{"formula": "NiAl3 (nickel trialuminide)", "sg": "C2/m", "xc": "MEAM (force field)", "remark": "doubtful: it relaxed to a cell whose proportions differ from the given one's by over 8%; without LO-TO splitting", "highest Γ-point phonon frequency [cm⁻¹]": 389}
{"formula": "O6PbSnTi2", "sg": "Amm2", "case": "+1.2% isotropic strain within the (001) plane", "xc": "mBEEF", "strain energy per atom [meV/atom]": 2.303, "mean biaxial stress (tension positive) [GPa]": 2.547}
{"formula": "Hf2MoN3", "sg": "Immm", "xc": "PET-OMAD-S (machine-learned potential)", "heat of formation [eV/atom]": -1.41}
{"formula": "GaAl2P2As", "sg": "P3m1", "case": "at 1.5 GPa", "xc": "DFT-HSE06", "computed electronic band gap [eV]": 2.07}